Calculated properties

We ran PBEsol on MoNa2O6Ti (space group R3, no. 146) (+1.5% biaxial strain parallel to (0001)) (remark: doubtful) and found that its mean electron effective mass is 1.43 m_e. We ran LDA on GeNdSi (space group Imma, no. 74) (-1.5% biaxial strain parallel to (001)) (remark: doubtful) and found that its density of states within about 0.2 eV of the Fermi level is 4.129 states/eV per atom and its spin polarisation near the Fermi level is 88.93 %. When CHfNTi (space group R3m, no. 160) is calculated with PBE, the formation energy is -1.36 eV/atom. When S6TiZr2 (space group P-3m1, no. 164) is calculated with LDA, the density of states within about 0.2 eV of the Fermi level is 0.357 states/eV per atom. When Sr2RuSnO6 (space group P4/mmm) is calculated with SCAN (remark: not the ground state; doubtful: a missing or small moment may come from starting with too little spin, or none), the net magnetic moment is 0.00 μB/atom. We ran r2SCAN on WMo3N4 (space group P-6m2) (+3.38% shear strain between [11-20] and [1-100]) and found that its density of states within about 0.2 eV of the Fermi level is 0.345 states/eV per atom. We ran PBEsol on a sheet of Bi3SbTe6 and found that its lattice constant a is 4.320 Å, its lattice constant b is 7.487 Å, its mean distance to the nearest neighbour is 3.043 Å and its height between the outermost atoms is 7.488 Å. When AgNiSn2 (space group P-3m1) is calculated with PET-OMat-S (machine-learned potential), the elastic constant C44 is 32.82 GPa, the Poisson's ratio (Hill average) is 0.331, the longitudinal speed of sound in a polycrystal is 3.620 km/s, the transverse speed of sound in a polycrystal is 1.819 km/s and the elastic Debye temperature is 222.1 K. When BiBrO4Sc2 (space group P4/mmm, no. 123) is calculated with LDA (VWN), the mean electron effective mass is 0.85 m_e. We ran MACE-MPA-0 (machine-learned potential) on AlIn2Sb3 (space group Imm2, no. 44) (constrained to the Ga2AlSb3 lattice) and found that its lowest optical phonon at the zone centre (negative if imaginary) is 31.98 cm⁻¹. We ran PBE on In2TlScCl6 (space group Fm-3m) (at 8 GPa) and found that its volume is 26.8 Å³/atom. We ran MACE-MPA-0 (machine-learned potential) on SiTe3Zn (space group R3c, no. 161) (remark: without LO-TO splitting) and found that its highest zone-center phonon frequency is 256 cm-1.